According to RPBE//rev-vdW-DF2, SiH4* + Cl* → SiH3* + HCl* on Si-terminated tetragonal MoSi2(112) (remark: not checked against measurements) has a reaction energy for separately adsorbed reactants and products of 0.65 eV.